DFT results

A pair made of a B dopant on an Al site and a N interstitial in 2H-aluminum nitride (charge 0, spin 1/2, about Cs symmetry, nucleus: Al with 4 N at 1.88 to 1.91 Å, 4.21 Å from the atom with the most spin, mean of 2 alike) was studied in HSE06 hybrid DFT (remark: the isotropic part lacks core polarization), where its ²⁷Al isotropic hyperfine coupling constant equals 4.91 MHz and its ²⁷Al anisotropic hyperfine constant b (A∥ = a + 2b) equals 0.58 MHz.